Computed values

[PET-OMat-S (machine-learned potential)] tetragonal HfFeNiSi2 in I-4m2, tetragonal: single-crystal elastic constant C44 = 100.2 GPa, polycrystalline Poisson's ratio ν (Hill average) = 0.283, polycrystalline longitudinal sound velocity = 6.051 km/s, transverse wave speed c_T in a polycrystalline solid = 3.327 km/s, θ_D from the mean sound velocity = 463.9 K
[MACE-MPA-0 (machine-learned potential)] rhombohedral Ta6VC7 in R-3m, rhombohedral: single-crystal elastic constant C44 = 233.1 GPa, polycrystalline Poisson's ratio ν (Hill average) = 0.257
[SevenNet-0 (machine-learned potential)] hexagonal Y3IrAu2In3 in P-62m, hexagonal: single-crystal elastic constant C44 = 18.50 GPa, polycrystalline Poisson's ratio ν (Hill average) = 0.457, polycrystalline longitudinal sound velocity = 3.142 km/s, transverse wave speed c_T in a polycrystalline solid = 0.889 km/s, θ_D from the mean sound velocity = 106.2 K
[EAM (force field)] tetragonal Fe6Co2PtNi in P4mm, tetragonal (remark: doubtful: it relaxed to a cell whose proportions differ from the given one's by over 8%): single-crystal elastic constant C44 = 121.5 GPa, polycrystalline Poisson's ratio ν (Hill average) = 0.331
[EAM (force field)] tetragonal Co4Ni5 in I4/mmm, tetragonal: single-crystal elastic constant C44 = 113.6 GPa, polycrystalline Poisson's ratio ν (Hill average) = 0.317, polycrystalline longitudinal sound velocity = 5.609 km/s, transverse wave speed c_T in a polycrystalline solid = 2.904 km/s, θ_D from the mean sound velocity = 435.0 K
[SevenNet-l3i5 (machine-learned potential)] tetragonal Fe3Co3Pt2Ni2 in P4mm, tetragonal: single-crystal elastic constant C44 = 118.3 GPa, polycrystalline Poisson's ratio ν (Hill average) = 0.321, polycrystalline longitudinal sound velocity = 4.579 km/s, transverse wave speed c_T in a polycrystalline solid = 2.353 km/s, θ_D from the mean sound velocity = 340.1 K
[DFT (r2SCAN)] tetragonal rubidium hexachlorozirconate (Rb2ZrCl6) in I4/m, tetragonal: single-crystal elastic constant C44 = 7.52 GPa, polycrystalline Poisson's ratio ν (Hill average) = 0.283, polycrystalline longitudinal sound velocity = 2.692 km/s, transverse wave speed c_T in a polycrystalline solid = 1.482 km/s, θ_D from the mean sound velocity = 158.8 K
[SevenNet-0 (machine-learned potential)] tetragonal Nb2WSi2 in P4/mbm, tetragonal: single-crystal elastic constant C44 = 70.11 GPa, polycrystalline Poisson's ratio ν (Hill average) = 0.385, polycrystalline longitudinal sound velocity = 5.220 km/s, transverse wave speed c_T in a polycrystalline solid = 2.256 km/s, θ_D from the mean sound velocity = 303.1 K
[PET-OMat-S (machine-learned potential)] tetragonal SrPd4In6 in I-42m, tetragonal: single-crystal elastic constant C44 = 25.32 GPa, polycrystalline Poisson's ratio ν (Hill average) = 0.324, polycrystalline longitudinal sound velocity = 3.745 km/s, transverse wave speed c_T in a polycrystalline solid = 1.910 km/s, θ_D from the mean sound velocity = 223.3 K
[CHGNet 0.3.0 (machine-learned potential)] tetragonal Sr2Ag2NiO2Se2 in I4/mmm, tetragonal: single-crystal elastic constant C44 = 7.03 GPa, polycrystalline Poisson's ratio ν (Hill average) = 0.386, polycrystalline longitudinal sound velocity = 3.507 km/s, transverse wave speed c_T in a polycrystalline solid = 1.514 km/s, θ_D from the mean sound velocity = 191.5 K
[PET-OMAD-S (machine-learned potential)] tetragonal Ca3PClI2 in P4/mmm, tetragonal: single-crystal elastic constant C44 = 15.93 GPa, max. Γ phonon freq. (computed cell) = 242.9 cm-1, polycrystalline Poisson's ratio ν (Hill average) = 0.238, polycrystalline longitudinal sound velocity = 4.453 km/s, transverse wave speed c_T in a polycrystalline solid = 2.612 km/s, θ_D from the mean sound velocity = 276.9 K
[SevenNet-l3i5 (machine-learned potential)] tetragonal Nb5W4 in I4/mmm, tetragonal: single-crystal elastic constant C44 = 44.58 GPa, polycrystalline Poisson's ratio ν (Hill average) = 0.400, polycrystalline longitudinal sound velocity = 4.580 km/s, transverse wave speed c_T in a polycrystalline solid = 1.868 km/s, θ_D from the mean sound velocity = 243.5 K
[PET-OMat-S (machine-learned potential)] tetragonal FePd3 in I4/mmm, tetragonal: single-crystal elastic constant C44 = 91.25 GPa, polycrystalline Poisson's ratio ν (Hill average) = 0.316, polycrystalline longitudinal sound velocity = 4.507 km/s, transverse wave speed c_T in a polycrystalline solid = 2.337 km/s, θ_D from the mean sound velocity = 317.9 K
[MACE-MPA-0 (machine-learned potential)] trigonal CaZnO2 in P3121, trigonal: single-crystal elastic constant C44 = 26.50 GPa, polycrystalline Poisson's ratio ν (Hill average) = 0.394, polycrystalline longitudinal sound velocity = 5.653 km/s, transverse wave speed c_T in a polycrystalline solid = 2.366 km/s, θ_D from the mean sound velocity = 327.4 K
[SevenNet-0 (machine-learned potential)] tetragonal MoRu2Ni2 in I4mm, tetragonal: single-crystal elastic constant C44 = 85.47 GPa, polycrystalline Poisson's ratio ν (Hill average) = 0.431, polycrystalline longitudinal sound velocity = 5.718 km/s, transverse wave speed c_T in a polycrystalline solid = 1.985 km/s, θ_D from the mean sound velocity = 285.1 K
[DFT (PBEsol)] tetragonal CdIn2GeN4 in I-42m, tetragonal: single-crystal elastic constant C44 = 91.06 GPa, polycrystalline Poisson's ratio ν (Hill average) = 0.317, polycrystalline longitudinal sound velocity = 5.765 km/s, transverse wave speed c_T in a polycrystalline solid = 2.985 km/s, θ_D from the mean sound velocity = 410.3 K